DFT results

crystal; space group; system; method; remark; result
gaseous Ge(SH)4; -; name: tetrakis(sulfanyl)germane; binary-encounter-Bethe (BEB) theory on Hartree-Fock orbitals with an ωB97M-V threshold; not checked against measurements; "k_ion (Maxwellian electrons, k_BT = 2 eV) 5.8e-16 m³/s; k_ion (Maxwellian electrons, k_BT = 3 eV) 4.7e-15 m³/s; k_ion (Maxwellian electrons, k_BT = 5 eV) 2.9e-14 m³/s; k_ion (Maxwellian electrons, k_BT = 10 eV) 1.4e-13 m³/s"
vacant O site in amorphous In–Zn oxide (In:Zn = 1:3); -; averaged over 3 O sites, each coordinated by 4 Zn; HSE06; "a learned potential made the glass; not checked against measurements; the RPA puts such levels lower in energy; leaves out sites that trap nothing; some of its traps are shallow in r2SCAN, and may ionise in a larger cell"; "transition level (0/+2) below E_c -0.08 eV; depth of the ε(+2/0) transition level below the CBM, after any downhill hop at each charge -0.62 eV; ε(+2/0) referenced downward from E_CBM, both charge states constrained to one site -0.08 eV"
amorphous Si₃N₄ with 4.3×10¹⁴ cm⁻² NH₂ and 4.3×10¹⁴ cm⁻² NH; -; "reaction RuO4 → RuO4* (in which the surface's Si-N bond parts) at a full inhibitor layer of benzotriazole (bound by benzotriazole + NH2* → C6H4N3* + NH3; 3.4 per nm²), surface cell area 1.16 nm², p = 10 Pa"; transition-state theory on optB88-vdW//r²SCAN+rVV10; "not checked against measurements; a structure isn't fully relaxed; from a constrained structure, not a true saddle; its edge-sharing tetrahedra may be unusually reactive; one patch of a glass that a learned potential made; the slab has a lower form; with estimated vibrations"; lg(k/s⁻¹) for the reaction starting from the adsorbed state, 250 °C -22.8
amorphous indium gallium oxide with an atomic In:Ga ratio of 1:5; -; "O atom (bonded to 2 In and 2 Ga; 2.68 Å from the defect) at an O vacancy holding one H (charge +1; as H on metal; the missing O was bonded to 1 In and 2 Ga; nearest metals Ga at 1.8 Å, In at 2.2 Å, Ga at 2.3 Å, Ga at 3.4 Å and Ga at 3.7 Å)"; r2SCAN; "not checked against measurements; a learned potential made the glass; without the cell's charged background, about 0.2 eV higher per unit of positive charge; with the core hole its sign may differ"; "O 1s binding energy shift without final-state effects, relative to the O average in the defect-free film 0.47 eV; initial-state oxygen 1s core-electron binding energy minus that of the same atom without the defect 0.13 eV"
gaseous BCl2(OMe); -; name: dichloro(methoxy)borane; CCSD(T)//ωB97X-D3(BJ); "not checked against measurements; the ion is at best metastable"; "adiabatic EA -0.31 eV; vertical detachment energy of the anion 1.57 eV"
SiCl₄ adsorbate on the (101) surface of α-cristobalite SiO₂ bearing 2.4 Me3SiO– and 2.4 OH groups per nm²; -; molecular adsorption, coverage 0.61 nm⁻²; RPA@PBEsol//r²SCAN+rVV10; "not checked against measurements; distant slab atoms move, so it may depend on the cell's size; one of several forms of this termination"; electronic adsorption energy ΔE_ads, exothermic negative -0.29 eV
amorphous TiO₂ with 4.1 OH/nm²; -; "reaction C3H9OSi* + H2 → C3H10OSi + H* at a full inhibitor layer of (dimethylamino)trimethylsilane (bound by SiMe3(NMe2) + H* → SiC3H9* + C2H7N; 3.4 per nm²), surface cell area 1.46 nm², p = 10 Pa"; transition-state theory on optB88-vdW//r²SCAN+rVV10; "r2SCAN+rVV10 missed its lab check on layers' densities and losses; one patch of a glass that a learned potential made"; "Arrhenius activation energy for reaction from the adsorbed state (250 °C) 1.79 eV; lg(k/s⁻¹) for the reaction starting from the adsorbed state, 250 °C -6.4; E_a for desorption of the gaseous product (Arrhenius, 250 °C) 0.63 eV; lg(k_des/s⁻¹) for gaseous product desorption, T = 250 °C 11.9; log10 of the reactive sticking coefficient at 250 °C -20.5"
monoclinic HfO₂(1̄11) hydroxylated with 2.3 terminal OH, 2.3 bridging OH and 2.3 H₂O per nm²; -; etch step *Hf + *OH + HCl(g) + H2O(g) → *Hf-Cl + H2O(g) + H2O(g) (HCl turning OH into H2O, with H2O as the proton's relay), A = 1.31 nm² per surface cell; ωB97M-V//r²SCAN+rVV10; "not checked against measurements; no saddle was found; the barrier from the intact adsorbed state is unknown"; overall activation barrier including product desorption (maximum energy increase from any state to a subsequent one) 1.51 eV
Si₃₂P₄O₇₄ supercell representing PSG with Si/P = 8; -; one triplet O2 molecule, at rest in the deepest energy well of a single cell, centered 2.97 Å from the closest atom of the undisturbed matrix, with a closest O–O contact of 2.89 Å; r²SCAN+rVV10; "the glass is a bond-switching model; the search can miss sites where the gas takes an electron or reacts"; "highest harmonic frequency of the guest (host atoms fixed) 1630 cm⁻¹; 2nd highest harmonic frequency of the guest (host atoms fixed) 130 cm⁻¹; rigid-host harmonic frequency ω of guest mode 3 (in descending order of frequency) 90 cm⁻¹; harmonic vibrational frequency of the guest's 4th highest mode with the glass atoms frozen 60 cm⁻¹; harmonic vibrational frequency of the guest's 5th highest mode with the glass atoms frozen 60 cm⁻¹"
wurtzite AlN alloyed with Sc at 8.33% of the cation sites; -; (0001) film, in-plane biaxial strain -2%, a single quasi-random Al₄₄Sc₄N₄₈ configuration; r²SCAN+rVV10; -; "ECN(Al) 4.0; average bond distance of Al to its bonded neighbors 1.876 angstrom; ECN(Sc) 4.0; average bond distance of Sc to its bonded neighbors 2.034 angstrom; ECN(N) 3.9; average bond distance of N to its bonded neighbors 1.884 angstrom"
SiH(CH₃)₃ adsorbed on the Ir(111) surface; -; -; detailed balance with unit sticking on optB88-vdW//rev-vdW-DF2; the same calculation in rev-vdW-DF2 missed its lab check on binding energies; "log10 of the rate constant for desorption in s⁻¹ at 200 °C 9.4; log10 of the rate constant for desorption in s⁻¹ at 300 °C 10.3; log10 of the rate constant for desorption in s⁻¹ at 400 °C 10.9"
hexagonal La₇Ir₃; P6₃mc; at the r2SCAN equilibrium geometry; PBEsol; -; "ballistic conductance per unit area across the (0001) plane 0.316 ×10¹⁵ S/m²; ballistic conductance per unit area across the (101̄0) plane 0.232 ×10¹⁵ S/m²; ballistic conductance per unit area across the (112̄0) plane 0.233 ×10¹⁵ S/m²; ballistic conductance per unit area across the (101̄1) plane 0.299 ×10¹⁵ S/m²"